Cs4SiBr3 (P-42m) by HSE06 => theoretical band gap 1.48 eV
GeMnPd (Pnma, #62) by r²SCAN => theoretical band gap 0.00 eV